Simulation summary

crystal  space group  system  experimental value  method  electron affinity [eV]
SnGeSe4  -  two-dimensional (2D) nanosheet  -  HSE06@PBE  5.49
LiSbTe2  P-3m1  (10-10) surface, 7.4 Å film  -  optB88-vdW  4.33
alpha-tin(II) oxide  P4/nmm  two-dimensional (2D) nanosheet, number of layers: 1  SnO (P4/nmm): electron affinity 3.8 eV (printed film about 4 nm thick, UPS)  DFT (PBEsol)  2.51
(11-20)-oriented Al2PAs surface  R3m  6.0 Å thick film  -  DFT (LDA)  5.31